First-principles data

ReGaBi2O8 (Pm) / r²SCAN / optical dielectric constant: 4.26 / lowest optical phonon frequency at Γ: 40 cm-1 / wavenumber of the highest vibrational mode at the Brillouin zone center with TO–LO splitting: 978 cm-1
ZnMg3 (I4/mmm) / r²SCAN / net magnetic moment μ: 0.00 μB/atom
WHo6O12 (R-3) / r²SCAN (remark: 4f moments left out) / net magnetic moment μ: 0.00 μB/atom
Cs3RbTe2O6 (P321) / r²SCAN+rVV10 / net magnetic moment μ: 0.00 μB/atom
rubidium tetrafluoroborate (RbBF4) (I4_1/amd) / r²SCAN / formation enthalpy: -3.25 eV/atom; vs observed: RbBF4 (Pnma): formation enthalpy = -1880 kJ/mol
Rh3Zr3Hf2N (P6_3/mcm) / a learned potential, quasi-harmonic to first order, on a structure that the potential relaxed and DFT didn't / MLIP-predicted c-axis CTE at 300 K: 14.3 ppm/K
Zn3AsBr3 (Pm) / r²SCAN+rVV10 / volume per atom: 26.7 Å³ per atom
K4B10O19H4 (C2/c) / r²SCAN / formation enthalpy: -2.35 eV/atom
NdReOsB2 (Fdd2) / r²SCAN / volume per atom: 15.3 Å³ per atom
YPdIn2 (Cmcm) / PBEsol / calculated density: 8.24 g/cm³ / density of states at the Fermi energy: 0.43 per eV per atom
PaEuS4 (I4_1/amd) / r²SCAN / formation enthalpy: -1.88 eV/atom
Li3SbSe3 (P213) / r²SCAN+rVV10 / net magnetic moment μ: 0.00 μB/atom
CaB2C6 (Amm2) / r²SCAN / formation enthalpy: -0.20 eV/atom
LiRaF3 (Pm-3m) / r²SCAN / shear modulus: 44.8 GPa / elastic modulus: 112 GPa
GaAcBa3Si7 (P-6m2) / r²SCAN / width of the photon-energy interval showing hyperbolic behaviour: 0.00 eV / chroma in the L*a*b* color space: 14 / lightness in CIE L*a*b* colour space: 66 / a* value: 13 / colour coordinate b*: -5 / minimum plasma energy over polarizations: 2.29 eV
TiMgHo2O6 (P2_1/c) / PBEsol / volume per atom: 11.0 Å³ per atom